Computed values

trigonal BaSrAu2As2 [P-3m1]
functional: r2SCAN+rVV10
colour CIELAB (L*): 72
colour CIELAB (a*): -2
colour CIELAB (b*): -2
colour CIELAB (C*): 3

KNaCoBr4 [P21/m]
functional: r2SCAN+U+rVV10
mean Bader charge (K): 0.86 e
mean Bader charge (Na): 0.89 e
mean Bader charge (Co): 1.06 e
mean Bader charge (Br): -0.70 e

rhombohedral PaOTeI [R3m]
functional: r2SCAN + SOC
valence spin splitting: 0.00 meV
valence spin splitting coefficient α: 0.06 eV Å
conduction spin splitting: 37 meV

tetragonal Sc3Ru2Cd [P4/mmm]
functional: r2SCAN meta-GGA
mean Bader charge (Sc): 1.47 e
mean Bader charge (Ru): -1.75 e
mean Bader charge (Cd): -0.92 e

monoclinic K3GaO3 [C2/m]
functional: r2SCAN + SOC
valence spin splitting: 0.00 meV
valence spin splitting coefficient α: 0.00 eV Å
conduction spin splitting: 0.00 meV
conduction spin splitting coefficient α: 0.00 eV Å

triclinic C14H15ClN2OPd [P-1]
functional: r2SCAN+rVV10 shifted to the HSE06 gap
refractive index at long wavelengths: 1.84
electronic permittivity: 3.39
refractive index at 589 nm: 1.91
birefringence at long wavelengths: 0.336
birefringence at 589 nm: 0.399
Abbe number: 16

Zr2Ga2Al [P4/mbm]
functional: r2SCAN meta-GGA
interband ε2 (3 eV): 19
interband ε2 (5 eV): 11

ScMg2Sn2 [Cmcm]
functional: r2SCAN meta-GGA
mean Bader charge (Sc): 1.40 e
mean Bader charge (Mg): 0.86 e
mean Bader charge (Sn): -1.56 e

La2NSe [R3m]
functional: r2SCAN meta-GGA
daylight through a 10 nm film: 69 %
width of hyperbolic range: 0.05 eV
mean interband ε2 from 800 to 2500 nm: 3.9

tetragonal rubidium tetrafluoroaurate(III) [I4/mcm]
functional: r2SCAN meta-GGA
nearest neighbours (Au–F): 1.93 Å
nearest neighbours (Rb–F): 2.84 Å

monoclinic Sc8Sn2Te [C2/m]
functional: r2SCAN meta-GGA
nearest neighbours (Sc–Te): 2.88 Å
nearest neighbours (Sc–Sn): 2.96 Å

trigonal TiWP2 [P-3m1]
functional: r2SCAN meta-GGA
volume: 14.7 Å³ per atom

rhombohedral RbGa7 [R-3m]
functional: r2SCAN meta-GGA
remark: metallic, and in good metals electrons carry most of the heat
bulk over shear modulus: 2.03
longitudinal sound speed: 3.78 km/s
transverse sound speed: 2.06 km/s
mean sound speed: 2.30 km/s
Debye temperature: 242 K
minimum lattice thermal conductivity: 0.55 W/(m K)

monoclinic La5Ga3 [C2/m]
functional: r2SCAN meta-GGA
net magnetic moment: 0.00 μB per atom

K6InF12 [R-3]
functional: r2SCAN meta-GGA
bulk modulus: 28 GPa

MgCoCl4·8H2O [P-1]
functional: HSE06 hybrid DFT
calculated band gap: 4.87 eV